First-principles data

Q: What does r²SCAN give for GeMnSc [Pnma] (remark: doubtful: it includes the strain energy of another functional's geometry)?
A: The heat of formation is -0.65 eV/atom.

Task: estimate the r²SCAN result for AlIn5P4Sb2 [Pmm2].
Answer: lattice parameter a 4.261 Å, b-axis length 12.87 Å, lattice constant c 6.048 Å, ρ_calc 4.850 g/cm³ and mean NN distance 2.560 Å

Task: estimate the HLE17 result for BaIn2O6Sn [R-3].
Answer: electron effective mass 0.42 m_0

Task: estimate the r²SCAN result for Mg7CuO8 [P4/mmm].
Answer: B_0 171 GPa

Task: estimate the HSE result for Al2TaC2 [Immm] (at 3 GPa).
Answer: volume per atom 11.6 Å³/atom

Q: What does GGA-PBEsol give for Cl6IrMgRb [P312] (remark: doubtful)?
A: The hole conductivity effective mass (directional harmonic mean) is 3.216 m_0.

Task: estimate the LDA+U result for FeLa2LiO6 [R-3] (-1.5% uniaxial strain along [0001]) (remark: not the ground state).
Answer: net spin moment 0.30 Bohr magnetons per atom

Q: What does optB88-vdW give for MoSn2S3Se3 [R3]?
A: The theoretical VBM–CBM gap is 0.00 eV.